DFT results

According to DFT (PBEsol), ScHfP (P4/nmm) has a stiffness matrix element C33 of 244.1 GPa, a stiffness matrix element C44 of 69.31 GPa, a Poisson's ratio (Hill) of 0.283, a polycrystalline longitudinal sound velocity of 5.088 km/s, a transverse acoustic velocity v_T in polycrystalline form of 2.800 km/s and a Debye temperature Θ_D from the average sound velocity of 353.5 K.
According to r2SCAN+D3(BJ), niobium(IV) sulfide (NbS₂) (P6₃/mmc) (input structure in space group P63/mmc) has a stiffness matrix element C33 of 53.50 GPa, a stiffness matrix element C44 of 17.44 GPa and a Poisson's ratio (Hill) of 0.221.
According to r2SCAN meta-GGA, MnCoZn₂ (I4/mmm) has a stiffness matrix element C33 of 185.0 GPa, a stiffness matrix element C44 of 92.79 GPa, a largest atomic spin magnetic moment of 3.691 Bohr magnetons and an orbital moment of the most magnetic element of 0.007 Bohr magnetons.
At the rev-vdW-DF2 level, La2SiBr2 (P-3m1) shows a stiffness matrix element C33 of 26.30 GPa, a stiffness matrix element C44 of 11.32 GPa and a Poisson's ratio (Hill) of 0.264.